Calculations on antifluorite dilithium selenide (uniaxially strained by +1.6% along [001], zero transverse strain) with HSE06@PBE yield a computed bandgap energy of 3.76 eV. With PBE, we obtain for CsCl-type cobalt monoaluminide ((001)-plane biaxial strain: -0.8%) a ρ_0λ within the basal plane of 18.72 10⁻¹⁶ Ω m², a (ρλ)_c of 15.03 10⁻¹⁶ Ω m², an energy difference ΔE with respect to the unstrained lattice of 1.440 meV/atom and an average in-plane stress (tensile positive) of -2.220 GPa. Calculations on tetragonal GaInAs₂ in #122 with SevenNet-0 (machine-learned potential) yield a Voigt–Reuss–Hill shear modulus of 20.76 GPa, an isotropic Young's modulus in the Voigt–Reuss–Hill (VRH) scheme of 54.41 GPa, an elastic stiffness c11 of 71.36 GPa, an elastic stiffness c12 of 36.50 GPa, an elastic stiffness c13 of 37.17 GPa and an elastic stiffness c33 of 66.75 GPa. With PBEsol, we obtain for trigonal Ge₅Si in #156 ((11-20)-plane biaxial strain: +1.5%) an average volume per atom of 23.0 Å³/atom.